First-principles data

Fe$_{2}$IrCo$_{2}$NiGa$_{2}$ (space group P$\bar{4}$m2), copper atom occupying a nickel lattice site (Cu$_\text{Ni}$), sublattice concentration 1/4 by DFT (PBEsol) (remark: doubtful) → total magnetic moment per cell 34.76 μ_B
YTiSi2O7 (space group C2), neutral Ti interstitial, 33-atom cell by TASK → total magnetic moment per cell 5 μ_B, maximum site-projected spin moment 1.376 μ_B
Mn$_{2}$GeS$_{4}$ (space group I4$_{1}$/amd), arsenic atom occupying a sulfur lattice site (As$_\text{S}$), sublattice concentration 1/16 by hybrid DFT (HSE06) → total magnetic moment per cell 32.41 μ_B, maximum site-projected spin moment 3.965 μ_B
ordered Y$_{3}$Sc$_{0.5}$Ga$_{0.5}$N$_{4}$ (space group R$\bar{3}$m), silicon atom occupying a nitrogen lattice site (Si$_\text{N}$) (site 2 of 4), sublattice concentration 1/24 by DFT (PBEsol) → total magnetic moment per cell 1.01 μ_B, maximum site-projected spin moment 0.325 μ_B
ordered Cd$_{0.625}$Zn$_{0.375}$Se$_{0.75}$Te$_{0.25}$ (space group R3m), copper atom occupying a zinc lattice site (Cu$_\text{Zn}$) (site 1 of 3), sublattice concentration 1/9 by DFT (PBEsol) (remark: doubtful: it relaxed to a cell whose proportions differ from the given one's by over 8%) → total magnetic moment per cell 0.361 μ_B, maximum site-projected spin moment 0.053 μ_B
FeSi-type RuGe, tin atom occupying a ruthenium lattice site (Sn$_\text{Ru}$), sublattice concentration 1/16 by PBEsol0 (remark: doubtful) → total magnetic moment per cell 0.250 μ_B, maximum site-projected spin moment 0.151 μ_B
rutile-type SiO$_{2}$, sodium atom occupying a silicon lattice site (Na$_\text{Si}$), 6.25% Na-doped by DFT (r2SCAN) (remark: doubtful: the moment doesn't fit the electron count, so bands are partly filled on this k-mesh) → total magnetic moment per cell 2.31 μ_B, maximum site-projected spin moment 0.276 μ_B
ZrSe$_{2}$Br$_{2}$ (space group C2/m), niobium atom occupying a zirconium lattice site (Nb$_\text{Zr}$), sublattice concentration 1/10 by vdW-DF2 → total magnetic moment per cell 1.003 μ_B, maximum site-projected spin moment 0.562 μ_B
MnAu$_{2}$Al (space group P6$_{3}$/mmc), neutral oxygen in an interstitial position (O$_\text{i}$), supercell of 32 atoms by DFT (PBEsol) (remark: doubtful) → total magnetic moment per cell 33.09 μ_B
Sr4IrO6 (space group R-3c), Sn substituting for Ir, 1 in 4 by r2SCAN+rVV10 → total magnetic moment per cell 3 μ_B, maximum site-projected spin moment 0.585 μ_B
Y3MnAlS7 (space group P6_3), point defect Bi(S) (site 3 of 3), 1 in 14 by N12 (remark: not the ground state; doubtful: the moment doesn't fit the electron count, so bands are partly filled on this k-mesh) → total magnetic moment per cell 8.504 μ_B, maximum site-projected spin moment 3.767 μ_B
AgTlVF$_{6}$ (space group F$\bar{4}$3m), neutral vanadium monovacancy (v$_\text{V}$), supercell of 36 atoms by HSEsol → total magnetic moment per cell 1.003 μ_B, maximum site-projected spin moment 0.232 μ_B
NaSr4B3N6 (space group Im-3m), neutral B interstitial, 28-atom cell by DFT (PBEsol) → total magnetic moment per cell 1 μ_B, maximum site-projected spin moment 0.069 μ_B
Li$_{2}$MgSi (space group F$\bar{4}$3m), neutral magnesium monovacancy (V$_\text{Mg}$), supercell of 64 atoms by MVS (remark: doubtful: the moment doesn't fit the electron count, so bands are partly filled on this k-mesh) → total magnetic moment per cell 1.75 μ_B, maximum site-projected spin moment 0.044 μ_B
In$_{2}$Al$_{5}$P$_{3}$As$_{4}$ (space group R3m), silicon atom occupying a phosphorus lattice site (Si$_\text{P}$) (next to 4 Al), sublattice concentration 1/9 by AM05 (remark: doubtful) → total magnetic moment per cell 0.971 μ_B
NaC (space group Immm), magnesium atom occupying a sodium lattice site (Mg$_\text{Na}$), sublattice concentration 1/16 by DFT (r2SCAN) (remark: doubtful) → total magnetic moment per cell 0.106 μ_B, maximum site-projected spin moment 0.002 μ_B
BaFe$_{2}$B$_{2}$O$_{7}$ (space group R32), manganese atom occupying an iron lattice site (Mn$_\text{Fe}$), sublattice concentration 1/6 by DFT (PBEsol) (remark: not the ground state) → total magnetic moment per cell 29 μ_B, maximum site-projected spin moment 3.684 μ_B
KH$_{3}$Cu$_{2}$P$_{2}$O$_{8}$F$_{2}$ (space group C2/m), neutral phosphorus monovacancy (V$_\text{P}$), supercell of 36 atoms by DFT (PBEsol) → total magnetic moment per cell 5 μ_B, maximum site-projected spin moment 0.849 μ_B
CaHf$_{4}$S$_{8}$ (space group R$\bar{3}$m), molybdenum atom occupying a hafnium lattice site (Mo$_\text{Hf}$) (site 1 of 2), sublattice concentration 1/8 by HISS (remark: doubtful) → total magnetic moment per cell 2.003 μ_B, maximum site-projected spin moment 1.894 μ_B
Ga$_{2}$AlN$_{3}$ (space group C222$_{1}$), neutral gallium monovacancy (V$_\text{Ga}$) (site 1 of 2), supercell of 48 atoms by r2SCAN+D3(BJ) → total magnetic moment per cell 3 μ_B, maximum site-projected spin moment 0.541 μ_B
Na2HgBr4 (space group Cmmm), neutral Hg vacancy, 28-atom cell by DFT (r2SCAN) → total magnetic moment per cell 2 μ_B, maximum site-projected spin moment 0.195 μ_B
Sn6SiO8 (space group F-43m), Bi substituting for Sn, 8.33% Bi by DFT (r2SCAN) → total magnetic moment per cell 1 μ_B, maximum site-projected spin moment 0.128 μ_B
Sr$_{3}$AlO$_{4}$H (space group I4/mcm), neutral aluminum monovacancy (V$_\text{Al}$), supercell of 36 atoms by DFT (PBEsol) → total magnetic moment per cell 2.905 μ_B, maximum site-projected spin moment 0.643 μ_B
ilmenite-type MgTiO$_{3}$, iron atom occupying a magnesium lattice site (Fe$_\text{Mg}$), sublattice concentration 1/8 by DFT (PBEsol) → total magnetic moment per cell 4 μ_B, maximum site-projected spin moment 3.376 μ_B